DFT results

monoclinic Sc₃CuGa₃ in C2/m, no. 12 was studied in phonons alone in r2SCAN, at 300 K, where its electronic mean free path ℓ at room temperature calculated with r²SCAN equals 4.1 nm.

orthorhombic Nb₆InC₄ in Cmcm, no. 63 was studied in phonons alone in r2SCAN, at 300 K, where its electronic mean free path ℓ at room temperature calculated with r²SCAN equals 4.4 nm.

Within phonons alone in r2SCAN, at 300 K, orthorhombic TbNiGe in Pnma, no. 62 is found to have an electronic mean free path ℓ at room temperature calculated with r²SCAN of 4.1 nm.

tetragonal LiPd₆Al in P4/mmm, no. 123 was studied in phonons alone in r2SCAN, at 300 K, where its electronic mean free path ℓ at room temperature calculated with r²SCAN equals 7.4 nm.

Within phonons alone in r2SCAN, at 300 K, tetragonal KIrSi in P4/nmm, no. 129 (remark: relaxed again to a c axis 13% longer than its try's) is found to have an electronic mean free path ℓ at room temperature calculated with r²SCAN of 25.6 nm.

Mg2Ti5C3 in R-3m was studied in phonons alone in r2SCAN, at 300 K, where its electronic mean free path ℓ at room temperature calculated with r²SCAN equals 10.1 nm.

Within phonons alone in r2SCAN, at 300 K, Ti5B6 in Cmmm is found to have an electronic mean free path ℓ at room temperature calculated with r²SCAN of 9.0 nm.

rhombohedral Pd₄ZnAl₃ in R3, no. 146 was studied in phonons alone in r2SCAN, at 300 K, where its electronic mean free path ℓ at room temperature calculated with r²SCAN equals 8.2 nm.

monoclinic Zr₂TaC₃ in C2/m, no. 12 was studied in phonons alone in r2SCAN, at 300 K, where its electronic mean free path ℓ at room temperature calculated with r²SCAN equals 7.7 nm.

Within phonons alone in r2SCAN, at 300 K, hexagonal Mg₂InN in P6₃/mmc, no. 194 is found to have an electronic mean free path ℓ at room temperature calculated with r²SCAN of 4.8 nm.

tetragonal Hf₂TaSi₂ in P4/mbm, no. 127 was studied in phonons alone in r2SCAN, at 300 K, where its electronic mean free path ℓ at room temperature calculated with r²SCAN equals 13.3 nm.

orthorhombic Sc₂Cd₃In₃ in Pmmm, no. 47 was studied in phonons alone in r2SCAN, at 300 K, where its electronic mean free path ℓ at room temperature calculated with r²SCAN equals 11.6 nm.

Within phonons alone in r2SCAN, at 300 K, trigonal Li₃PdH₂ in P3̄m1, no. 164 is found to have an electronic mean free path ℓ at room temperature calculated with r²SCAN of 38.3 nm.

Within phonons alone in r2SCAN, at 300 K, orthorhombic FeAl₆ in Cmcm, no. 63 is found to have an electronic mean free path ℓ at room temperature calculated with r²SCAN of 7.0 nm.

Within phonons alone in r2SCAN, at 300 K, tetragonal SrCu₄P₃ in P4/mmm, no. 123 is found to have an electronic mean free path ℓ at room temperature calculated with r²SCAN of 9.6 nm.

monoclinic Pd₈Au₂Al in C2/m, no. 12 was studied in phonons alone in r2SCAN, at 300 K, where its electronic mean free path ℓ at room temperature calculated with r²SCAN equals 12.6 nm.

tetragonal Mg₂Pd₇Hg₃ in I4/mmm, no. 139 was studied in phonons alone in r2SCAN, at 300 K, where its electronic mean free path ℓ at room temperature calculated with r²SCAN equals 19.7 nm.

CaErTe2 in R-3m was studied in phonons alone in r2SCAN, at 300 K, where its electronic mean free path ℓ at room temperature calculated with r²SCAN equals 6.7 nm.

orthorhombic Ho₃Cu₄Ge₄ in Immm, no. 71 was studied in phonons alone in r2SCAN, at 300 K, where its electronic mean free path ℓ at room temperature calculated with r²SCAN equals 15.5 nm.

Within phonons alone in r2SCAN, at 300 K, tetragonal Y₅CdTe₄ in I4/m, no. 87 is found to have an electronic mean free path ℓ at room temperature calculated with r²SCAN of 7.4 nm.

Within phonons alone in r2SCAN, at 300 K, PdSbTe in P213 is found to have an electronic mean free path ℓ at room temperature calculated with r²SCAN of 8.0 nm.

Within phonons alone in r2SCAN, at 300 K, monoclinic Sc₅Se₆ in C2/m, no. 12 is found to have an electronic mean free path ℓ at room temperature calculated with r²SCAN of 4.9 nm.

Y2Ni3Si5 in Ibam was studied in phonons alone in r2SCAN, at 300 K, where its electronic mean free path ℓ at room temperature calculated with r²SCAN equals 11.1 nm.

rhombohedral ordered Hf₀.₂Zr₀.₈C in R3̄m, no. 166 was studied in phonons alone in r2SCAN, at 300 K, where its electronic mean free path ℓ at room temperature calculated with r²SCAN equals 20.8 nm.

Ti2AlN in P63/mmc was studied in phonons alone in r2SCAN, at 300 K, where its electronic mean free path ℓ at room temperature calculated with r²SCAN equals 8.3 nm.

orthorhombic Zr₄InC₂ in Cmcm, no. 63 was studied in phonons alone in r2SCAN, at 300 K, where its electronic mean free path ℓ at room temperature calculated with r²SCAN equals 4.9 nm.

Within phonons alone in r2SCAN, at 300 K, monoclinic Sc₅Se₂ in C2/c, no. 15 is found to have an electronic mean free path ℓ at room temperature calculated with r²SCAN of 1.3 nm.

Within phonons alone in r2SCAN, at 300 K, orthorhombic YRuCu in Imma, no. 74 is found to have an electronic mean free path ℓ at room temperature calculated with r²SCAN of 6.0 nm.

Within phonons alone in r2SCAN, at 300 K, monoclinic Sr₂Ag₃In in Cm, no. 8 is found to have an electronic mean free path ℓ at room temperature calculated with r²SCAN of 5.2 nm.

Within phonons alone in r2SCAN, at 300 K, La3Ag2Zn2Si4 in Immm is found to have an electronic mean free path ℓ at room temperature calculated with r²SCAN of 4.8 nm.

Within phonons alone in r2SCAN, at 300 K, tetragonal Sc₂Ni₃P₄ in P4̄m2, no. 115 is found to have an electronic mean free path ℓ at room temperature calculated with r²SCAN of 6.7 nm.

Within phonons alone in r2SCAN, at 300 K, rhombohedral In₃SiO₆ in R3̄, no. 148 is found to have an electronic mean free path ℓ at room temperature calculated with r²SCAN of 4.5 nm.